Computed values

We ran r2SCAN+SOC on the (110) facet of tetragonal BaY₄In₅ (P4/mmm, no. 123) (10.7 Å film) and found that its workfunction is 3.31 eV.
We ran TASK on the (111) facet of L12 ZrPt₃ (4.6 Å film) and found that its workfunction is 4.76 eV.
When the (001) facet of orthorhombic Mg₅ZnGa₆ (Immm, no. 71) (19.0 Å film) is calculated with DFT-r2SCAN, the workfunction is 3.84 eV.
We ran vdW-DF-cx on the (100) facet of orthorhombic K₂PdTe₂ (Immm, no. 71) (10.0 Å film) (remark: doubtful) and found that its workfunction is 3.31 eV.
We ran mBEEF on a (100) film of CaCo2P2 (about 8 Å thick (on the ordered crystal's own axes), with Ba for the outermost Ca) and found that its workfunction is 3.04 eV.
When the (100) facet of tetragonal SrRuPF (P4/nmm, no. 129) (10.0 Å film) is calculated with r2SCAN+SOC, the workfunction is 3.52 eV.
When the (101̄0) facet of hexagonal VAl₅ (P6₃22, no. 182) (8.4 Å film) is calculated with r2SCAN+D3(BJ), the workfunction is 3.97 eV.
When a thin (101̄0)-oriented layer of ZrNiAuAl (about 11 Å thick, with Zn for the outermost Au) is calculated with DFT-PBEsol, the workfunction is 3.74 eV.
When the (100) facet of tetragonal Cu₃SbTe₄ (I4̄2m, no. 121) (15.1 Å film) is calculated with r2SCAN+rVV10, the workfunction is 5.10 eV.
We ran optB88-vdW on the (001) facet of monoclinic RuAsTe (P2₁/c, no. 14) (8.8 Å film) and found that its workfunction is 4.77 eV.
We ran DFT-PBEsol on the (110) surface of In3Te (P4/mmm) (8.3 Å film) and found that its workfunction is 4.30 eV.
When the (0001) facet of hexagonal CaAu₃Zn₃ (P6₃/m, no. 176) (10.5 Å film) is calculated with DFT-HSE06, the workfunction is 3.19 eV.
When the (110) facet of tetragonal Sc₄ZrRh₅ (P4/mmm, no. 123) (6.8 Å film) is calculated with optB88-vdW, the workfunction is 4.32 eV.
We ran r2SCAN+SOC on the (010) facet of monoclinic Mg₃Au₂Zn₄ (C2/m, no. 12) (8.5 Å film) and found that its workfunction is 4.14 eV.
When the (100) surface of TaNbNi (Fddd) (3.8 Å film) is calculated with DFT-r2SCAN, the workfunction is 4.35 eV.
When the (110) facet of monoclinic Ti₆C₃N₂ (C2/m, no. 12) (13.0 Å film) is calculated with DFT-PBEsol, the workfunction is 2.92 eV.